Calculated properties

Q: What does r²SCAN give for Zn substituting for Ga (site 4 of 4) in Ga2S3 in Cm (1 in 12) (remark: doubtful)?
A: The net spin moment of the cell is 0.333 μB and the largest spin moment on one atom is 0.054 μB.

Task: estimate the r²SCAN result for a (001)-oriented surface of NiFe2 in Pnma, #62 (11.3 Å thick film).
Answer: density of states within about 0.2 eV of the Fermi level 0.792 states/eV per atom, spin polarisation near the Fermi level -65.31 % and largest spin moment on one atom 3.143 μB